First-principles data

* Si(110), with one H on each top Si atom, etch step (*Si)(*SiH)2SiH + HF(g) + H2O(g) → (*Si)(*SiH)SiHF + *SiH2 + H2O(g) (HF breaking the Si-Si chain bond, with H2O as the proton's relay), 1.25 nm² cell: transition-state theory on HSE06-D3(BJ)//r2SCAN+rVV10 with a ωB97M-V cluster correction (remark: r2SCAN+rVV10 missed its lab check on barriers; a lower path may exist) log10(k/s⁻¹) for barrier crossing from the adsorbed state at 25 °C -26.8, log10(k/s⁻¹) for barrier crossing from the adsorbed state at 250 °C -10.9, log10(k/s⁻¹) for barrier crossing from the adsorbed state at 600 °C -2.5